Computed values

hexagonal Nb₃S₆Sn (space group P6₃22) by DFT (r2SCAN) => resistivity at 300 K with current parallel to a 52 uOhm cm, resistivity ρc at T = 300 K 830 uOhm cm
hexagonal BaTl₂ (space group P6₃/mmc) by DFT (r2SCAN) => resistivity at 300 K with current parallel to a 31 uOhm cm, resistivity ρc at T = 300 K 80 uOhm cm
tetragonal CuPSiZr (space group P4/nmm) by DFT (r2SCAN) => resistivity at 300 K with current parallel to a 12 uOhm cm, resistivity ρc at T = 300 K 34 uOhm cm
Ta4GaC3 (space group P63/mmc) by DFT (r2SCAN) => resistivity at 300 K with current parallel to a 30 uOhm cm, resistivity ρc at T = 300 K 43 uOhm cm
BaIr2In9 (space group P6/mmm) by PBEsol+SOC => resistivity at 300 K with current parallel to a 53 uOhm cm, resistivity ρc at T = 300 K 28 uOhm cm
MnP-type platinum monogermanide (space group Pnma) by DFT (r2SCAN) => resistivity at 300 K with current parallel to a 27 uOhm cm, resistivity ρb at T = 300 K 17 uOhm cm, resistivity ρc at T = 300 K 24 uOhm cm
Fe4Ge (space group I4/m) by DFT (PBEsol) => resistivity at 300 K with current parallel to a 17 uOhm cm, resistivity ρc at T = 300 K 19 uOhm cm
tetragonal As₂MgPd₇ (space group I4/mmm) by DFT (r2SCAN) => resistivity at 300 K with current parallel to a 15 uOhm cm, resistivity ρc at T = 300 K 12 uOhm cm
tetragonal IPdTe (space group P4₂/mmc) by PBEsol+SOC => resistivity at 300 K with current parallel to a 280 uOhm cm, resistivity ρc at T = 300 K 17 uOhm cm
hexagonal AlC₂Hf₄S (space group P6̄m2) by DFT (r2SCAN) => resistivity at 300 K with current parallel to a 16 uOhm cm, resistivity ρc at T = 300 K 41 uOhm cm
trigonal HfN₃Y₂ (space group P3̄m1) by PBEsol+SOC => resistivity at 300 K with current parallel to a 13 uOhm cm, resistivity ρc at T = 300 K 16 uOhm cm
tetragonal Au₂Si₂Sr (space group I4/mmm) by PBEsol+SOC => resistivity at 300 K with current parallel to a 20 uOhm cm, resistivity ρc at T = 300 K 14 uOhm cm
tetragonal InNi₂Pr₂ (space group P4/mbm) by DFT (r2SCAN) => resistivity at 300 K with current parallel to a 58 uOhm cm, resistivity ρc at T = 300 K 38 uOhm cm
orthorhombic CaIn₄Ni (space group Cmcm) by DFT (r2SCAN) => resistivity at 300 K with current parallel to a 9.6 uOhm cm, resistivity ρb at T = 300 K 21 uOhm cm, resistivity ρc at T = 300 K 15 uOhm cm
tetragonal Ba₄Nb₃O₁₀ (space group I4/mmm) by DFT (r2SCAN) => resistivity at 300 K with current parallel to a 14 uOhm cm, resistivity ρc at T = 300 K 110 uOhm cm
hexagonal titanium arsenide (space group P6₃/mmc) by DFT (r2SCAN) => resistivity at 300 K with current parallel to a 33 uOhm cm, resistivity ρc at T = 300 K 46 uOhm cm
α-cobalt (space group P6₃/mmc) by DFT (PBEsol) => resistivity at 300 K with current parallel to a 2.4 uOhm cm, resistivity ρc at T = 300 K 3.1 uOhm cm; vs measured: resistivity 5.544 μΩ cm (hcp, single crystal, in the basal plane, 298 K), resistivity 10.28 μΩ cm (hcp, single crystal, along c, 298 K)
tetragonal InRh₂Zr (space group I4/mmm) by DFT (r2SCAN) => resistivity at 300 K with current parallel to a 59 uOhm cm, resistivity ρc at T = 300 K 5.6 uOhm cm
tetragonal BaOSb₂Sc₂ (space group P4/mmm) by DFT (r2SCAN) => resistivity at 300 K with current parallel to a 100 uOhm cm, resistivity ρc at T = 300 K 30 uOhm cm
tetragonal AgAu₂Mg (space group I4/mmm) by PBEsol+SOC => resistivity at 300 K with current parallel to a 4.7 uOhm cm, resistivity ρc at T = 300 K 4.5 uOhm cm
tetragonal Nb₂Te (space group P4/nmm) by DFT (r2SCAN) => resistivity at 300 K with current parallel to a 130 uOhm cm, resistivity ρc at T = 300 K 540 uOhm cm
Hf3Cu4Ge2 (space group P-62m) by DFT (r2SCAN) => resistivity at 300 K with current parallel to a 61 uOhm cm, resistivity ρc at T = 300 K 60 uOhm cm
tetragonal La₂RhRu₃Si₄ (space group P4̄m2) by DFT (r2SCAN) => resistivity at 300 K with current parallel to a 35 uOhm cm, resistivity ρc at T = 300 K 14 uOhm cm
hexagonal AuBa₄RhZn₂ (space group P6̄m2) by DFT (r2SCAN) => resistivity at 300 K with current parallel to a 73 uOhm cm, resistivity ρc at T = 300 K 67 uOhm cm